compound	symmetry	functional	remark	average electron effective mass [m_e]
SrBa3Na4As4	P-43m	r2SCAN+SOC	-	0.22
Ga2Li2SeTe3	C2	vdW-DF-cx	-	0.23
TiMgCs2Te4	I-42m	PBEsol	-	1.05
GaLuB2O6	R-3	r2SCAN	-	0.58
CrMgO4	P2_1/c	r2SCAN	-	4.27
In2Au2TeSe3	C2	r2SCAN	-	0.28
Y3SeS2F3	R32	PBEsol	-	0.31
BiSbS2O6F2	Pm	HSE06	-	0.74
AuCuSc2Te4	I-42m	r2SCAN	-	0.44
Zn2SrCs2Se4	C2/m	optB88-vdW	-	0.22
InB4P4Sb	I-4	HLE17	-	0.42
ZnGe2O5	C2/c	r2SCAN	-	0.28
ordered Ba0.5Sr0.5Te	R3m	WC	-	0.45
P2Te2S	R-3m	r2SCAN+D3(BJ)	-	0.10
Sr2SbBr	I4_1/amd	GLLB-SC	doubtful	0.44
NaAgS	P4/nmm	PBEsol	doubtful: the gap is so narrow that the bands may be inverted	0.08